Compound; Case; Method; Remark; Rise of the departing fragment at 168.64 fs [Å]; Rise of the departing fragment at 215.41 fs [Å]
reconstructed amorphous HfO₂ with F; recoil ejection of HfF from the surface, single-trajectory MD, 17.19 eV recoil of the whole HfF group along the outward surface normal, 2 Hf-O and 3 Hf-F bonds to the surface, Hf 1.90 Å below the highest atom, 1.19 nm² cell, 0 K, departing fragment including ligands taken along by the kicked atoms and excluding any that broke off; r²SCAN molecular dynamics; a learned potential made the glass; 3.52; 4.02